Simulation summary

## Li<sub>2</sub>VSiO<sub>5</sub> (P4/nmm), element: V
PBEsol+U+V (U and V by linear response) results
largest magnetic moment on any atom calculated with PBEsol+U+V: 0.71 μ_B

## Bi<sub>15</sub>Sc<sub>16</sub>TcO<sub>48</sub> (R3)
r²SCAN results
enthalpy of formation: -2.52 eV atom⁻¹

## Sc<sub>4</sub>TlS<sub>2</sub> (Cmcm), (023) facet
r²SCAN+rVV10 results
work function φ: 3.28 eV

## ordered Bi<sub>2</sub>Se<sub>1.5</sub>S<sub>1.5</sub> (Pmc2<sub>1</sub>)
r²SCAN+D4 results
vacuum level offset ΔE<sub>vac</sub> between the two sides of an isolated layer: 0.09 eV